Computed values

[r²SCAN] tetragonal YCu2GeSi in No. 107: unscreened free-electron (Drude) plasma energy = 4.90 eV, smallest eigenvalue of the unscreened plasma frequency tensor = 4.75 eV, lowest plasmon excitation energy = 16.34 eV, localized surface plasmon resonance quality factor −ε_1/ε_2 at 633 nm = 0.01, solar absorptance of an opaque sample = 45 %, visible light transmittance of a 10 nm film = 29 %
[r²SCAN] orthorhombic La3CuGa10 in No. 47: resistivity–mean free path product along the worst axis = 63.6 ×10⁻¹⁶ Ω m²